r2SCAN+rVV10 run on initially bare α-MoO3(010), after adsorbing 0.8 HF per nm², 1.29 nm² cell (remark: from a provisional projection; the slab may be too thin) finished: arithmetic mean of the H-F ICOHP over added H atoms bonded to 1 F = -9.38 eV, ICOBI_avg (H–F) for added H with 1 H–F bonds = 0.68
DFT-r2SCAN run on hexagonal La2O3, Mn-for-La substitution, net magnetization 3 μB (q = +1), 4 μB (q = 0), metastable geometry for q = +1 (remark: one charge is never the lowest (negative U); may be a broken-symmetry spin state; the host itself traps this carrier about as well; this method missed its lab check) finished: (+1/0) donor level above the valence band = 0.99 eV, (+1/0) donor level below the conduction band = 3.24 eV
r2SCAN+rVV10 run on a-Al2O3, reaction Al-O + H2O → Al-OH + H-O of one molecule with one Al-O bond, avg. over 3 typical bond sites (remark: barely checked against measurements; a learned potential made the glass; probably about 0.2 eV too low, to judge by coupled cluster on molecules; the search is unsure in glasses with a metal; many such bonds gave no path; at some sites the attacked bond doesn't fully break; at some sites it includes a lasting rearrangement of the glass; at some sites a higher saddle may lie on the way) finished: ETS (vs. free gas + empty glass) = 1.93 eV
harmonic transition-state theory on optB88-vdW//rev-vdW-DF2 run on the reaction CH3N(CH2)CH2CH(CH3)O* → CH3CH(O)CH2N(CH2)CH2* + H* on Ni-terminated δ-Ni2Si(100) (axes b < a < c) (remark: the same calculation in rev-vdW-DF2 missed its lab check on barriers) finished: log₁₀ of the forward rate constant kf (s⁻¹) at 200 °C = 6.3, log₁₀ of the forward rate constant kf (s⁻¹) at 300 °C = 7.5, log₁₀ of the forward rate constant kf (s⁻¹) at 400 °C = 8.3, 300 °C reverse rate constant per site at unit coverages, log10(k/s⁻¹) = 7.9
HSE06 on r2SCAN geometries run on In-Ga-O in the amorphous phase (In:Ga at. ratio 1:5), Ga atom (bonded to 4 O at 1.80 to 1.91 Å), quenched sample no. 2, free of defects (remark: such values missed their lab check; a learned potential made the glass) finished: ⁷¹Ga quadrupole coupling constant (C_Q) = 16.7 MHz
DD-RSH-CAM run on orthorhombic Si2ON2 in #36, Fe-for-Si substitution (remark: the carriers may be the host's own; a charge may not be stable; this method missed its lab check) finished: most positive stable charge = 2 e
r2SCAN+rVV10 run on rock salt Al0.83Sc0.17N with O on 6.25% of the anion sites and compensating vacancies on 2.08% of the cation sites, stress-free, one quasi-random Al39Sc8N45O3 cell (remark: not checked against measurements) finished: lattice parameter a = 4.124 Å
DFT-r2SCAN run on amorphous In-Ga-Zn oxide (In:Ga:Zn = 1:3:2), Ga atom (bonded to 4 O at 1.80 to 1.89 Å) (the 4th highest in coupling of 4 such), defect-free, quenched sample 4 (remark: such values missed their lab check; a learned potential made the glass) finished: ⁷¹Ga quadrupole coupling constant (C_Q) = -20.1 MHz, asymmetry ηQ of the quadrupole coupling tensor = 0.77